First-principles data

formula  case  functional  remark  molecular adsorption energy, E(surface + molecule) − E(surface) − E(molecule) [eV]
amorphous Si3N4 with 4.3 NH2 and 4.3 NH per nm²  bis(ethylcyclopentadienyl)ruthenium adsorbed on a full inhibitor layer of pivalic acid (bound by tBuCOOH + NH2* → C5H9O2* + NH3; 3.4 per nm²), less one molecule per cell,, 1.16 nm² cell  ωB97M-V//r²SCAN+rVV10  not checked against measurements; one patch of a glass that a learned potential made; the slab has a lower form  -1.02